Computed values

oxygen vacancy with 2 incorporated hydrogen atoms near the interface of amorphous Al2O3 on amorphous In3GaZn2O8, within non-crystalline In3GaZn2O8, 0.4 Å from interface no. 1 by r2SCAN (remark: one site in one model; a metastable level in HSE06; the glass itself may hold the carrier; the passivant doesn't stay bonded at the defect; includes a wider rearrangement of the stack; the same calculation in HSE06 missed its lab check) => transition level above valence band of amorphous In3GaZn2O8 (+3/+2) 0.02 eV
an O vacancy near the interface of amorphous HfO2 on amorphous In3GaZn2O8, 2.8 Å into the amorphous In3GaZn2O8 from interface 2, at a site bonded to 3 In + 1 Zn by TASK (remark: one site in one model; a metastable level in HSE06; the glass itself may hold the carrier; a lower structure may be missing; the same calculation in HSE06 missed its lab check) => transition level above valence band of amorphous In3GaZn2O8 (+2/+1) 1.53 eV